{"compound": "ScCu2InO4", "space_group": "#164", "system": "-1.5% biaxial strain in the (0001) plane", "method": "PBEsol", "E_strain [meV atom⁻¹]": 4.965}
{"compound": "hcp cadmium", "system": "-3% biaxial strain in the (10-10) plane", "method": "CHGNet 0.3.0 (machine-learned potential)", "E_strain [meV atom⁻¹]": 1.512, "average in-plane normal stress (+ tensile, − compressive) [GPa]": -0.319}